Simulation summary

- rhombohedral lanthanum aluminate, manganese replacing aluminum: r2SCAN Bader charge of the Mn atom in charge state +1 2.00 e, Bader charge of the Mn atom in charge state 0 1.81 e, Bader charge of the Mn atom in charge state -1 1.50 e
- rock-salt lead selenide, manganese in an interstitial position: r2SCAN+rVV10 Bader charge of the Mn atom in charge state +2 1.02 e
- MnCl2(10-14), top Mn atom (originally bonded to 5 Cl) carrying 1 Me2amd (the surface has 1 Cl fewer; Me2amd = N,N'-dimethylacetamidinate), 1.58 nm² cell: r2SCAN+rVV10 Bader charge q of the manganese atom 1.43 e, Q_Bader(ligands, total) -0.60 e, distance the Mn atom is displaced outwards 0.42 angstrom, shortest Mn–surface bond length 2.50 angstrom, Nb(Mn–surface), remaining 4
- hexagonal lanthanum oxide (P-3m1, no. 164), manganese in an interstitial position: r2SCAN (remark: this charge state isn't settled) Bader charge of the Mn atom in charge state -4 -0.36 e, Bader charge of the Mn atom in charge state -5 -0.57 e